Formula	Space group	Case	Theory	Remark	Result
ZrTa₅Pd₂Zn₄	I4/mmm, #139	-	r2SCAN	-	DOS near EF (about ±0.4 eV) 0.765 states/eV per atom; highest zone-center phonon frequency of the computed cell 219.8 cm-1
YFe₂GeSi	I4mm, #107	-	PET-OMat-S (machine-learned potential)	-	bulk modulus B 124 GPa
CuAl₆Ge₂	P6̄2m, #189	-	OFR2	-	DOS near EF (about ±0.2 eV) 0.393 states/eV per atom
ZrHfPt	P4/nmm, #129	-	PET-OMat-S (machine-learned potential)	-	atomic volume 19.8 Å^3/atom
Ni₆InSn	P6̄m2, #187	-	LDA	-	formation enthalpy -0.19 eV per atom
LaIr₃Rh₂	P6/mmm, #191	-	r2SCAN	-	DOS near EF (about ±0.2 eV) 1.150 states/eV per atom; direction-averaged ωp 5.223 eV; free-carrier plasma energy in the ab plane 5.002 eV; c-axis Drude plasma frequency 5.639 eV; ⟨ρλ⟩ (orientational average) 7.927 10⁻¹⁶ Ω m²; basal-plane resistivity scaling figure of merit (ρ0λ) 8.906 10⁻¹⁶ Ω m²
CaZn2Ge2	Fmmm	-	PBEsol	doubtful: it relaxed to a cell whose proportions differ from the given one's by over 8%	DOS near EF (about ±0.4 eV) 0.302 states/eV per atom; highest zone-center phonon frequency of the computed cell 248.6 cm-1
Al₂BP₃	Imm2, #44	-	LDA	-	atomic volume 16.9 Å^3/atom
MgSiO₃	P2₁/m, #11	-	LDA	doubtful	hole effective mass mh* harmonically averaged over directions 5.177 m_0
Ta₂Co₃Cu	R3̄m, #166	under +2.25% shear between [0001] and [11̄00]	r2SCAN	without LO-TO splitting	highest optical phonon frequency at Γ 396 cm-1
Ta₂ZnC	R3̄m, #166	-	PET-MAD-S 1.6 (machine-learned potential)	-	elastic stiffness c44 94.09 GPa; polycrystalline Poisson's ratio ν (Hill average) 0.277; longitudinal sound velocity vl (polycrystalline) 4.726 km s⁻¹; isotropic aggregate VS 2.625 km s⁻¹; θD from the mean sound velocity 360.9 K
CdSnS₂	P4/mmm, #123	-	SCAN	-	atomic volume 22.1 Å^3/atom
NaGaGeO₄	I4̄, #82	-	PBEsol	-	bulk modulus B 48 GPa
Mg₂ScCu₃	P4/mmm, #123	-	vdW-DF-cx	-	DOS near EF (about ±0.2 eV) 0.460 states/eV per atom
BaSrAlGe	Amm2, #38	-	PBEsol	-	bulk modulus B 30 GPa
YSc₃In₄	I4/mmm, #139	-	SevenNet-l3i5 (machine-learned potential)	-	lowest zone-center optical phonon frequency (negative if imaginary) -25.51 cm-1
BaSbSi	P-6m2	-	AM05	-	atomic volume 30.7 Å^3/atom
Sc₂Sn	P6₃/mmc, #194	-	r2SCAN-L	-	computed E_gap 0.00 eV
ordered Cs₀.₂₅Rb₀.₂₅K₀.₅CdAs	C2/m, #12	uniaxial strain ∥ [001]: +1.2%	PBEsol	-	lowest zone-center optical phonon frequency (negative if imaginary) 33.77 cm-1
TiNiSb	P4/nmm, #129	-	MS0	-	DOS near EF (about ±0.2 eV) 0.572 states/eV per atom
HfCu₃Se₂S₂	Cmm2, #35	-	PET-MAD-S 1.6 (machine-learned potential)	-	atomic volume 22.0 Å^3/atom
PoTe3Se8	C2	-	r2SCAN	doubtful: it includes the strain energy of another functional's geometry	formation energy referenced to the C2 phases of TeSe₂ and PoSe₂ 4.264 meV atom⁻¹
VMo	P4/nmm, #129	-	r2SCAN	-	atomic volume 14.4 Å^3/atom
ordered Sr₀.₂₅Ca₀.₇₅Te₀.₅S₀.₅	Cmmm, #65	ε_biax = +0.75% in the (001) plane	WC	-	computed E_gap 1.76 eV
SrNiAuCd	R3m, #160	-	HSE06	-	lowest zone-center optical phonon frequency (negative if imaginary) 67.30 cm-1
Ba2AuAl2	R-3m	-	PBEsol	-	elastic stiffness c11 78.68 GPa; elastic stiffness c12 29.55 GPa; elastic stiffness c13 2.41 GPa; elastic stiffness c33 28.40 GPa; elastic stiffness c44 -6.72 GPa; direction-averaged ωp 3.134 eV
SnPSe	Immm, #71	-	optPBE-vdW	-	computed minimum direct band gap 0.702 eV
YPdAg4	R3m	-	MACE-MPA-0 (machine-learned potential)	-	formation enthalpy -0.30 eV per atom
BaAg₂PtSi	I4mm, #107	-	PET-OMAD-S (machine-learned potential)	without LO-TO splitting	highest optical phonon frequency at Γ 357 cm-1
Y₂S	P6₃mc, #186	-	optB88-vdW	-	DOS near EF (about ±0.2 eV) 0.849 states/eV per atom
K2HfTeO6	Fm-3m	+1.2% uniaxial strain along [001]	PBEsol	-	computed E_gap 2.33 eV
Zr₂Pt₂GaSb	I4̄2d, #122	-	HSE06	without LO-TO splitting	highest optical phonon frequency at Γ 240 cm-1